With r²SCAN, we obtain for neutral Va_Ta in TaWSi₄ [Cmmm] (36-atom cell) a density of states within about 0.4 eV of the Fermi level of 0.267 states/eV per atom.

With rev-vdW-DF2, we obtain for a sheet of PtTe [R3̄m] (1 layer) a formation energy of -0.17 eV per atom.

Calculations on Na₂LiSc₃N₃Cl₃ [Cm] with PET-MAD-S 1.6 (machine-learned potential) yield a transverse speed of sound in a polycrystal of 3.859 km/s and an elastic Debye temperature of 509.9 K.

With GGA-PBEsol, we obtain for Fe₂As (100) [P4/nmm] (3.6 Å film) a mean distance to the nearest neighbour of 2.358 Å, a distance between the film's outermost nuclei of 2.645 Å and a shortest distance between two atoms of 2.289 Å.